Calculated properties

P (Amm2) was studied in r²SCAN+rVV10, where its occupation n_3p per P atom equals 3.3 and its VBM-referenced center of mass of the occupied P 3p partial DOS equals -4.36 eV.

SnCoLa2O6 (C2/m) was studied in r²SCAN+U, where its occupation n_5d per La atom equals 1.2, its VBM-referenced center of mass of the occupied La 5d partial DOS equals -3.21 eV, its occupation n_4f per La atom equals 0.2, its VBM-referenced center of mass of the occupied La 4f partial DOS equals -2.42 eV, its occupation n_3d per Co atom equals 7.2 and its VBM-referenced center of mass of the occupied Co 3d partial DOS equals -2.50 eV.

Within DFT (r2SCAN), Al2ZnIr2MnTi2 (P-4m2) is found to have an occupation n_3d per Ti atom of 2.9, an occupied Ti 3d band center relative to the Fermi level of -2.54 eV, an occupation n_3d per Mn atom of 6.1, an occupied Mn 3d band center relative to the Fermi level of -1.28 eV, an occupation n_5d per Ir atom of 8.1 and an occupied Ir 5d band center relative to the Fermi level of -3.60 eV.

Rh15Y5B4 (P4/mmm) was studied in DFT (r2SCAN), where its occupation n_4d per Y atom equals 2.0, its occupied Y 4d band center relative to the Fermi level equals -2.63 eV, its occupation n_4d per Rh atom equals 8.3, its occupied Rh 4d band center relative to the Fermi level equals -2.51 eV, its occupation n_2p per B atom equals 2.4 and its occupied B 2p band center relative to the Fermi level equals -4.37 eV.

Within DFT (r2SCAN), IrTbGe2 (Immm) is found to have an occupation n_5d per Tb atom of 2.2, an occupied Tb 5d band center relative to the Fermi level of -2.90 eV, an occupation n_5d per Ir atom of 8.1, an occupied Ir 5d band center relative to the Fermi level of -3.14 eV, an occupation n_4s per Ge atom of 1.4 and an occupied Ge 4s band center relative to the Fermi level of -9.04 eV.

BaSrCuGe2Si (Fmmm) was studied in DFT (r2SCAN), where its occupation n_4p per Ge atom equals 3.5, its occupied Ge 4p band center relative to the Fermi level equals -2.45 eV, its occupation n_3p per Si atom equals 3.4 and its occupied Si 3p band center relative to the Fermi level equals -2.62 eV.

Within DFT (r2SCAN), Sc2CuIn (Fm-3m) is found to have an occupation n_3d per Sc atom of 1.8, an occupied Sc 3d band center relative to the Fermi level of -1.77 eV, an occupation n_3d per Cu atom of 9.7, an occupied Cu 3d band center relative to the Fermi level of -3.01 eV, an occupation n_5s per In atom of 1.3 and an occupied In 5s band center relative to the Fermi level of -6.16 eV.

Within DFT (r2SCAN), trigonal kalsilite (AlKSiO4) is found to have an occupation n_2p per O atom of 5.2 and a VBM-referenced center of mass of the occupied O 2p partial DOS of -2.36 eV.

PbCaNa2Br6 (R3) was studied in r²SCAN+rVV10, where its occupation n_6s per Pb atom equals 2.0, its VBM-referenced center of mass of the occupied Pb 6s partial DOS equals -6.17 eV, its occupation n_6p per Pb atom equals 1.3, its occupation n_4p per Br atom equals 5.6 and its VBM-referenced center of mass of the occupied Br 4p partial DOS equals -1.37 eV.

Within r²SCAN+rVV10, InTl5I6 (C2/m) is found to have an occupation n_5p per I atom of 5.2 and a VBM-referenced center of mass of the occupied I 5p partial DOS of -2.09 eV.

GaNiCo2 (Cmcm) was studied in DFT (r2SCAN), where its occupation n_3d per Co atom equals 7.7, its occupied Co 3d band center relative to the Fermi level equals -2.70 eV, its occupation n_3d per Ni atom equals 8.9, its occupied Ni 3d band center relative to the Fermi level equals -1.95 eV, its occupation n_4s per Ga atom equals 1.3 and its occupied Ga 4s band center relative to the Fermi level equals -7.67 eV.

Cu5SrSi2 (Immm) was studied in DFT (r2SCAN), where its occupation n_3d per Cu atom equals 9.7, its occupied Cu 3d band center relative to the Fermi level equals -3.26 eV, its occupation n_3p per Si atom equals 3.7 and its occupied Si 3p band center relative to the Fermi level equals -3.30 eV.

SbAt3Br2Cl6 (P-1) was studied in r²SCAN+rVV10, where its occupation n_5s per Sb atom equals 1.3, its VBM-referenced center of mass of the occupied Sb 5s partial DOS equals -11.47 eV, its occupation n_5p per Sb atom equals 2.2, its occupation n_6p per At atom equals 4.6, its VBM-referenced center of mass of the occupied At 6p partial DOS equals -2.14 eV and its occupation n_4p per Br atom equals 5.2.

Within DFT (r2SCAN), Sr2Pt4Ga3Sb (P-4m2) is found to have an occupation n_5d per Pt atom of 9.1, an occupied Pt 5d band center relative to the Fermi level of -3.49 eV, an occupation n_4s per Ga atom of 1.4, an occupied Ga 4s band center relative to the Fermi level of -6.71 eV, an occupation n_4p per Ga atom of 2.3 and an occupied Ga 4p band center relative to the Fermi level of -3.35 eV.

Within DFT (r2SCAN), Ca2ScMn6Si6 (I4/mmm) is found to have an occupation n_3d per Sc atom of 1.8, an occupied Sc 3d band center relative to the Fermi level of -2.24 eV, an occupation n_3d per Mn atom of 5.7, an occupied Mn 3d band center relative to the Fermi level of -3.03 eV, an occupation n_3p per Si atom of 3.5 and an occupied Si 3p band center relative to the Fermi level of -3.29 eV.

Within r²SCAN+rVV10, HoTbRb2Te4 (P2/m) is found to have an occupation n_4p per Rb atom of 6.0, a VBM-referenced center of mass of the occupied Rb 4p partial DOS of -11.22 eV, an occupation n_5d per Tb atom of 1.8, an occupation n_5d per Ho atom of 1.8, an occupation n_5s per Te atom of 1.7 and a VBM-referenced center of mass of the occupied Te 5s partial DOS of -10.09 eV.

Within DFT (r2SCAN), SnInAu6 (P4/mmm) is found to have an occupation n_5d per Au atom of 9.7, an occupied Au 5d band center relative to the Fermi level of -4.69 eV, an occupation n_5s per In atom of 1.3, an occupied In 5s band center relative to the Fermi level of -6.40 eV, an occupation n_5p per In atom of 2.4 and an occupied In 5p band center relative to the Fermi level of -4.33 eV.

Within DFT (r2SCAN), Ca2ZnAl (P4/mmm) is found to have an occupation n_3d per Zn atom of 10, an occupied Zn 3d band center relative to the Fermi level of -7.15 eV, an occupation n_3p per Al atom of 3.2 and an occupied Al 3p band center relative to the Fermi level of -1.21 eV.

C9H15NO3 (P21) was studied in r²SCAN+rVV10, where its occupation n_2p per C atom equals 2.7, its VBM-referenced center of mass of the occupied C 2p partial DOS equals -4.66 eV, its occupation n_1s per H atom equals 0.6, its VBM-referenced center of mass of the occupied H 1s partial DOS equals -4.63 eV, its occupation n_2p per O atom equals 4.6 and its VBM-referenced center of mass of the occupied O 2p partial DOS equals -3.23 eV.

Within DFT (r2SCAN), Sn2PO4Cl (Ama2) is found to have an occupation n_2p per O atom of 5.0, a VBM-referenced center of mass of the occupied O 2p partial DOS of -4.61 eV, an occupation n_3p per Cl atom of 5.5 and a VBM-referenced center of mass of the occupied Cl 3p partial DOS of -2.52 eV.

Within DFT (r2SCAN), Pd4Mg2La3 (C2/m) is found to have an occupation n_5d per La atom of 2.2, an occupied La 5d band center relative to the Fermi level of -2.04 eV, an occupation n_4f per La atom of 0.2, an occupied La 4f band center relative to the Fermi level of -2.16 eV, an occupation n_4d per Pd atom of 9.4 and an occupied Pd 4d band center relative to the Fermi level of -3.25 eV.

Within r²SCAN+rVV10, Ce2RbSbS8 (Cm) is found to have an occupation n_4p per Rb atom of 6.0, a VBM-referenced center of mass of the occupied Rb 4p partial DOS of -9.64 eV, an occupation n_5d per Ce atom of 2.2, an occupation n_4f per Ce atom of 1.0, a VBM-referenced center of mass of the occupied Ce 4f partial DOS of -0.74 eV and an occupation n_5s per Sb atom of 1.8.

C5H6BrNO4S (P21/c) was studied in r²SCAN+rVV10, where its occupation n_2p per N atom equals 1.9, its VBM-referenced center of mass of the occupied N 2p partial DOS equals -7.54 eV, its occupation n_3p per S atom equals 1.8, its VBM-referenced center of mass of the occupied S 3p partial DOS equals -6.60 eV, its occupation n_4p per Br atom equals 4.9 and its VBM-referenced center of mass of the occupied Br 4p partial DOS equals -2.10 eV.

EuSi(PO4)2 (C2/m) was studied in DFT (r2SCAN), where its occupation n_5d per Eu atom equals 0.6, its VBM-referenced center of mass of the occupied Eu 5d partial DOS equals -7.47 eV, its occupation n_4f per Eu atom equals 7.0, its VBM-referenced center of mass of the occupied Eu 4f partial DOS equals -0.09 eV, its occupation n_3p per Si atom equals 0.5 and its VBM-referenced center of mass of the occupied Si 3p partial DOS equals -10.69 eV.